formula; space group; system; functional; V/N [Å³ per atom]
ordered Cd0.75Zn0.25S; No. 215; at 3 GPa; PET-OMat-S (machine-learned potential); 23.4
KNaRbIrH6; No. 216; -; DFT (PBEsol); 14.3